Computed values

r²SCAN + SOC predicts that monoclinic Zn₂HfO₄ (C2/m, No. 12) has a valence spin splitting of 0.00 meV, a valence spin splitting coefficient α of 0.00 eV Å, a conduction spin splitting of 0.00 meV and a conduction spin splitting coefficient α of 0.00 eV Å.

r²SCAN + SOC gives hexagonal YCo(CN)₆ (P6₃/mmc, No. 194) a valence spin splitting of 0.00 meV, a valence spin splitting coefficient α of 0.00 eV Å, a conduction spin splitting of 0.00 meV and a conduction spin splitting coefficient α of 0.00 eV Å.

r²SCAN + SOC predicts that monoclinic Cs₂Se₅ (C2/m, No. 12) has a valence spin splitting of 0.00 meV, a valence spin splitting coefficient α of 0.00 eV Å, a conduction spin splitting of 0.00 meV and a conduction spin splitting coefficient α of 0.00 eV Å.

r²SCAN + SOC gives rhombohedral Cs₂NaIrF₆ (R-3m, No. 166) a valence spin splitting of 0.00 meV, a valence spin splitting coefficient α of 0.00 eV Å, a conduction spin splitting of 0.00 meV and a conduction spin splitting coefficient α of 0.00 eV Å.

r²SCAN + SOC predicts that C4H7O2N (P21) has a valence spin splitting of 0.00 meV and a conduction spin splitting of 0.00 meV.

r²SCAN + SOC predicts that triclinic C₁₅H₁₂N₄ (P-1, No. 2) has a valence spin splitting of 0.00 meV, a valence spin splitting coefficient α of 0.00 eV Å, a conduction spin splitting of 0.00 meV and a conduction spin splitting coefficient α of 0.00 eV Å.

r²SCAN + SOC predicts that monoclinic Rb₄U₃O₈(AsO₄)₂ (P2₁/m, No. 11) has a valence spin splitting of 0.00 meV, a valence spin splitting coefficient α of 0.00 eV Å, a conduction spin splitting of 0.00 meV and a conduction spin splitting coefficient α of 0.00 eV Å.

r²SCAN + SOC gives orthorhombic Cs₂In₂As₂O₇ (Imm2, No. 44) a valence spin splitting of 1 meV and a conduction spin splitting of 0.00 meV.

r²SCAN + SOC gives triclinic C₃₀H₂₈N₆NiO₄S₂ (P-1, No. 2) a valence spin splitting of 0.00 meV, a valence spin splitting coefficient α of 0.00 eV Å, a conduction spin splitting of 0.00 meV and a conduction spin splitting coefficient α of 0.00 eV Å.

r²SCAN + SOC gives MgAl2GeO6 (C2/c) a valence spin splitting of 0.00 meV, a valence spin splitting coefficient α of 0.00 eV Å, a conduction spin splitting of 0.00 meV and a conduction spin splitting coefficient α of 0.00 eV Å.

r²SCAN + SOC gives monoclinic C₁₁H₁₃NO (P2₁, No. 4) a valence spin splitting of 0.00 meV and a conduction spin splitting of 0.00 meV.

r²SCAN + SOC predicts that Ba3TaP3O (Pnma) has a valence spin splitting of 0.00 meV, a valence spin splitting coefficient α of 0.00 eV Å, a conduction spin splitting of 0.00 meV and a conduction spin splitting coefficient α of 0.00 eV Å.

r²SCAN + SOC gives trigonal Cs₃KCd₂Cl₈ (P-3m1, No. 164) a valence spin splitting of 0.00 meV, a valence spin splitting coefficient α of 0.00 eV Å, a conduction spin splitting of 0.00 meV and a conduction spin splitting coefficient α of 0.00 eV Å.

r²SCAN + SOC gives hexagonal Rb₆CaO₄ (P6₃mc, No. 186) a valence spin splitting of 0.00 meV and a conduction spin splitting of 0.00 meV.

r²SCAN + SOC gives triclinic C₁₂H₁₂N₂O₂S (P-1, No. 2) a valence spin splitting of 0.00 meV, a valence spin splitting coefficient α of 0.00 eV Å, a conduction spin splitting of 0.00 meV and a conduction spin splitting coefficient α of 0.00 eV Å.

r²SCAN + SOC gives monoclinic Cs₂N₂S (C2/c, No. 15) a valence spin splitting of 0.00 meV, a valence spin splitting coefficient α of 0.00 eV Å, a conduction spin splitting of 0.00 meV and a conduction spin splitting coefficient α of 0.00 eV Å.

r²SCAN + SOC predicts that tetragonal MgHgS₂ (P-4m2, No. 115) has a valence spin splitting of 12 meV, a valence spin splitting coefficient α of 0.21 eV Å, a conduction spin splitting of 0.00 meV and a conduction spin splitting coefficient α of 0.10 eV Å.

r²SCAN + SOC predicts that Cd2PdO4 (Pbam) has a valence spin splitting of 0.00 meV, a valence spin splitting coefficient α of 0.00 eV Å, a conduction spin splitting of 0.00 meV and a conduction spin splitting coefficient α of 0.00 eV Å.

r²SCAN + SOC gives swedenborgite NaBe₄SbO₇ a valence spin splitting of 0.00 meV and a conduction spin splitting of 0.00 meV.

r²SCAN + SOC predicts that monoclinic Ba₆Sn₇S₂₀ (C2/c, No. 15) has a valence spin splitting of 0.00 meV, a valence spin splitting coefficient α of 0.00 eV Å, a conduction spin splitting of 0.00 meV and a conduction spin splitting coefficient α of 0.00 eV Å.

r²SCAN + SOC predicts that triclinic C₄H₆ClLiO₆ (P-1, No. 2) has a valence spin splitting of 0.00 meV, a valence spin splitting coefficient α of 0.00 eV Å, a conduction spin splitting of 0.00 meV and a conduction spin splitting coefficient α of 0.00 eV Å.

r²SCAN + SOC predicts that orthorhombic CsNa₂TeCl (Cmcm, No. 63) has a valence spin splitting of 0.00 meV, a valence spin splitting coefficient α of 0.00 eV Å, a conduction spin splitting of 0.00 meV and a conduction spin splitting coefficient α of 0.00 eV Å.

r²SCAN + SOC gives monoclinic PtGeS₃ (C2/m, No. 12) a valence spin splitting of 0.00 meV, a valence spin splitting coefficient α of 0.00 eV Å, a conduction spin splitting of 0.00 meV and a conduction spin splitting coefficient α of 0.00 eV Å.

r²SCAN + SOC predicts that cubic Fr₂CuInCl₆ (Fm-3m, No. 225) has a valence spin splitting of 0.00 meV, a valence spin splitting coefficient α of 0.00 eV Å, a conduction spin splitting of 0.00 meV and a conduction spin splitting coefficient α of 0.00 eV Å.

r²SCAN + SOC predicts that YbBr2 (Pbca) has a valence spin splitting of 0.00 meV, a valence spin splitting coefficient α of 0.00 eV Å, a conduction spin splitting of 0.00 meV and a conduction spin splitting coefficient α of 0.00 eV Å.

r²SCAN + SOC gives tetragonal KScS₄ (P4/nbm, No. 125) a valence spin splitting of 0.00 meV, a valence spin splitting coefficient α of 0.00 eV Å, a conduction spin splitting of 0.00 meV and a conduction spin splitting coefficient α of 0.00 eV Å.

r²SCAN + SOC gives triclinic C₁₃H₁₂N₂O₄S₂ (P-1, No. 2) a valence spin splitting of 0.00 meV, a valence spin splitting coefficient α of 0.00 eV Å, a conduction spin splitting of 0.00 meV and a conduction spin splitting coefficient α of 0.00 eV Å.

r²SCAN + SOC predicts that HfTiO4 (I41/a) has a valence spin splitting of 0.00 meV, a valence spin splitting coefficient α of 0.00 eV Å, a conduction spin splitting of 0.00 meV and a conduction spin splitting coefficient α of 0.00 eV Å.

r²SCAN + SOC gives monoclinic LiCaBrCl₂ (P2₁/m, No. 11) a valence spin splitting of 0.00 meV, a valence spin splitting coefficient α of 0.00 eV Å, a conduction spin splitting of 0.00 meV and a conduction spin splitting coefficient α of 0.00 eV Å.

r²SCAN + SOC predicts that CsRbSiTeSeS (C2/m) has a valence spin splitting of 0.00 meV, a valence spin splitting coefficient α of 0.00 eV Å, a conduction spin splitting of 0.00 meV and a conduction spin splitting coefficient α of 0.00 eV Å.

r²SCAN + SOC gives orthorhombic SrSnOSe (Pnma, No. 62) a valence spin splitting of 0.00 meV, a valence spin splitting coefficient α of 0.00 eV Å, a conduction spin splitting of 0.00 meV and a conduction spin splitting coefficient α of 0.00 eV Å.

r²SCAN + SOC predicts that trigonal CaInGaF₆ (P312, No. 149) has a valence spin splitting of 1 meV and a conduction spin splitting of 0.00 meV.